Calculated properties

compound  system  theory  remark  result
bare wurtzite ZnO(10-10)  ordered monolayer of the phosphonic acid C12H24F3O3P (R-PO(OH)2 → RPO3H* + H*, R = 12,12,12-trifluorododecyl, H* on a surface anion)  rev-vdW-DF2  this kind of calculation missed its lab check; at one density or more, protons moved, so the layer isn't quite the equation's product  optimal packing density among 2.39, 2.98 and 3.98 (lowest energy per molecule) 2.98 molecules/nm²
clean gold (111) surface  ordered monolayer of the phosphonic acid C6H6F9O3P (R-PO(OH)2 → RPO3H* + ½ H2, R = 1H,1H,2H,2H-perfluorohexyl)  rev-vdW-DF2  this kind of calculation missed its lab check; without the herringbone reconstruction  optimal packing density among 2.29, 2.75 and 3.43 (lowest energy per molecule) 2.29 molecules/nm²
bare (11̄02)-oriented α-Al₂O₃ substrate  ordered monolayer of the phosphonic acid C18H39O3P (R-PO(OH)2 → RPO3H* + H*, R = octadecyl, H* on a surface anion)  BEEF-vdW on rev-vdW-DF2 geometries  this kind of calculation missed its lab check; at one density or more, protons moved, so the layer isn't quite the equation's product  surface density that minimises the energy per molecule, of the two values 2.74 and 4.11 2.74 molecules/nm²
clean copper (100) surface  ordered monolayer of the phosphonic acid C11H26NO3P (R-PO(OH)2 → RPO3H* + ½ H2, R = 11-aminoundecyl)  BEEF-vdW on rev-vdW-DF2 geometries  this kind of calculation missed its lab check; at one density or more, a proton has passed between the heads, so the equation gives their average form  optimal packing density among 3.94, 4.51 and 5.26 (lowest energy per molecule) 4.51 molecules/nm²
clean iridium (111) surface  ordered monolayer of the sulfonic acid C18H38O3S (R-SO3H → RSO3* + ½ H2, R = octadecyl)  BEEF-vdW on rev-vdW-DF2 geometries  this kind of calculation missed its lab check  optimal packing density among 3.93, 4.49 and 5.24 (lowest energy per molecule) 3.93 molecules/nm²
clean monoclinic ZrO₂(001)  ordered monolayer of the thiol C18H38S (R-SH → RS* + H*, R = octadecyl, H* on a surface anion)  optB88-vdW on rev-vdW-DF2 geometries  this kind of calculation missed its lab check; at one density or more, includes a rearrangement of the surface  surface density that minimises the energy per molecule, of the two values 2.48 and 3.73 3.73 molecules/nm²
clean silver (111) surface  ordered monolayer of the sulfonic acid C8H18O3S (R-SO3H → RSO3* + ½ H2, R = octyl)  rev-vdW-DF2  this kind of calculation missed its lab check  optimal packing density among 3.47, 3.97 and 4.63 (lowest energy per molecule) 4.63 molecules/nm²
bare θ-TaN(0001), ending in Ta  ordered monolayer of the carboxylic acid C5H10O2 (R-COOH → RCOO* + ½ H2, R = butyl)  rev-vdW-DF2  this kind of calculation missed its lab check; at one density or more, a carboxylate has bent over, and binds through its carbon too  optimal packing density among 3.84, 4.48 and 5.38 (lowest energy per molecule) 3.84 molecules/nm²
bare (110)-oriented RuAl surface  ordered monolayer of the phosphonic acid C8H19O3P (R-PO(OH)2 → RPO3H* + ½ H2, R = octyl)  rev-vdW-DF2  this kind of calculation missed its lab check; r2SCAN+rVV10's magnetism here may be an artefact  surface density that minimises the energy per molecule, of the two values 3.19 and 3.99 3.19 molecules/nm²
clean ruthenium (0001) surface  ordered monolayer of the phosphonic acid C6H2F5O3P (R-PO(OH)2 → RPO3H* + ½ H2, R = pentafluorophenyl)  r²SCAN+rVV10 on rev-vdW-DF2 geometries  this kind of calculation missed its lab check  optimal packing density among 2.65, 3.17 and 3.97 (lowest energy per molecule) 3.97 molecules/nm²